Computed values

| compound | space group | system | method | remark | result | lab value |
|---|---|---|---|---|---|---|
| rubidium bromide (RbBr) | Pm$\bar{3}$m, No. 221 | (001)-plane biaxial strain: -1% | PBEsol+D3(BJ) | - | static k value 6 | unstrained RbBr (NaCl structure, Fm-3m): static permittivity = 4.64 (298 K, at 1.6 kHz) |
| VWO$_4$ | Cmmm, No. 65 | 8 GPa | RPBE | - | DOS within ~0.2 eV of E$_F$ 0.598 states/eV per atom | - |
| Ti$_3$HfSi$_4$ | P2$_1$/m, No. 11 | uniaxial strain ε = -0.75% along [100] | LAK | - | computed electronic band gap 0.0 eV | - |
| VAl3O6 | R3 | -2% biaxial strain in the (0001) plane | PET-OMat-S+D3(BJ) (machine-learned potential) | - | ΔE vs. the undeformed cell 11.67 meV/atom; average of the two in-plane principal stresses (tension taken as positive) -10.60 GPa | - |
| PZT 50/50 (Pb$_2$ZrTiO$_6$) | P4mm, No. 99 | - | r²SCAN | - | average volume per atom 14 Å3/atom | - |
| ThNi2 | P6/mmm | - | LDA | without LO-TO splitting | highest optical phonon frequency at Γ 250 cm-1 | - |
| VWS2Se2 | #187 | - | rev-vdW-DF2 | - | average volume per atom 19 Å3/atom | - |
| NbMoN | P3m1, No. 156 | - | PBE | - | DOS within ~0.2 eV of E$_F$ 0.642 states/eV per atom; Fermi-surface average of v$_F$ 5.302 10⁵ m/s | - |